[WC] orthorhombic AuKO2 in Cmcm, (100)-oriented surface, slab thickness = 6.5 Å: electron affinity χ = 3.12 eV
[r2SCAN+rVV10] trigonal PbClI in P3m1, 2D sheet, 3 ML (remark: doubtful): electron affinity χ = 3.72 eV
[N12-SX] Mo2SSeTe2, point defect V_Se^0 in a sheet, 36-atom simulation cell (remark: doubtful): electron affinity χ = 3.93 eV
[HSE] cubic IrAsTe in P2_13, (001)-oriented surface, slab thickness = 15.4 Å: electron affinity χ = 4.38 eV
[r²SCAN] Ga4N3P in R3m, (11-20) surface, 8.3 Å film: electron affinity χ = 4.24 eV
[HSE] trigonal Bi2UO6 in P-3m1, (11-20)-oriented surface, slab thickness = 7.7 Å: electron affinity χ = 2.99 eV
[LDA] Hf2SnSe6, V substituting for Sn in a sheet, 1 in 4: electron affinity χ = 6.01 eV
[r²SCAN] NiSr2O3Cl, (100) slab, thickness ≈ 8 Å, V substituted for the outermost Ni: electron affinity χ = 3.60 eV
[HISS] cubic AlIrMnNb in F-43m, (110)-oriented surface, slab thickness = 10.7 Å (remark: doubtful): electron affinity χ = 4.60 eV
[HISS] tetragonal AuAgFr2Cl6 in I4/mmm, (100)-oriented surface, slab thickness = 3.6 Å: electron affinity χ = 4.38 eV
[HSE] tetragonal MgBaO2 in P4/nmm, (100)-oriented surface, slab thickness = 7.8 Å: electron affinity χ = 1.04 eV
[HSEsol] tetragonal Tl2BeGeTe4 in I-42m, (001)-oriented surface, slab thickness = 6.5 Å: electron affinity χ = 4.27 eV